1. Co7Pd (#187): r2SCAN meta-GGA formation energy 0.06 eV/atom
2. (BrOF2)(PF6) (#33): r²SCAN+rVV10 formation energy -1.88 eV/atom
3. CuTaO3 (R-3c): r2SCAN meta-GGA formation energy -2.24 eV/atom
4. ScP3O9 (Cc): r²SCAN+rVV10 formation energy -2.71 eV/atom
5. MnCoGa (#107): r2SCAN meta-GGA formation energy -0.26 eV/atom
6. Cu2HgSnTe2S2 (#5): r²SCAN+rVV10 formation energy -0.26 eV/atom
7. Sn5Te6 (#12): r²SCAN+rVV10 formation energy -0.25 eV/atom
8. Sr2ZnS3 (#62): r²SCAN+rVV10 formation energy -1.96 eV/atom